{"formula": "KNbO3", "sg": "Amm2", "case": "Rb substituting for K, 1 in 6", "xc": "LC-ωPBE", "calculated widest gap near the Fermi level [eV]": 8.802, "calculated gap between filled and empty levels [eV]": 8.802}
{"formula": "KNaRu2O6", "sg": "C2/c", "case": "Sr substituting for K, 1 in 4", "xc": "r2SCAN+D3(BJ)", "remark": "not the ground state", "calculated widest gap near the Fermi level [eV]": 0.331, "calculated gap between filled and empty levels [eV]": 0.331}